F at the asymmetric 52.2° grain boundary (3 -4 0)/(2 -11 10) (Σ75) in CsCl-type RuAl, lowest arrangement found, 3.0 solute atoms per nm² by r²SCAN (remark: the solute changed the boundary's structure; without spin, though a magnetic state lies lower) → closest F-Al approach 1.75 Å, Bader charge averaged over the fluorine impurity atoms -0.99 e, average volume of the Voronoi polyhedra around the F solute atoms 15.1 Å^3
interstitially dissolved F at the Σ3 (112)[1$\bar{1}$0] symmetric tilt grain boundary in CsCl-type NiAl, areal solute density 2.49 atoms/nm² by r²SCAN (remark: the solute changed the boundary's structure) → closest F-Al approach 1.83 Å, closest F-Ni approach 2.04 Å, F solute Bader net charge -1.07 e, GB expansion along the plane normal, referenced to the clean GB 0.20 Å
AlNi$_3$ (space group Pm$\bar{3}$m, #221), interstitial fluorine diffusion, highest saddle point along the three-dimensional migration path, F adjacent to 2 Al and 4 Ni by r²SCAN (remark: run without spin, though r2SCAN would give the crystal moments) → d$_{min}$(F-Al) 1.96 Å, d$_{min}$(F-Ni) 2.02 Å, distance from F to the nearest ideal Ni lattice site 1.76 Å, F hop length 0.87 Å